{"compound": "rhombohedral Pb₂ZrTiO₆", "space_group": "R3m", "system": "P in an interstitial position", "method": "HSE06", "remark": "a lower state may be missing; a further charge may be stable; this method missed its lab check", "highest stable defect charge state [e]": 5}